YFeGeSi [Cmcm], double counting: fixed, bands: r2scan, kelvin: 600 by r²SCAN+DMFT at 600 K with a fixed double counting, paramagnetic -> paramagnetic DMFT band gap 0.0 eV, maximum single-axis long-lived local moment of the paramagnetic phase from DMFT 1.44 Bohr magnetons, maximum DMFT instantaneous local moment √⟨m_z²⟩ 2.17 Bohr magnetons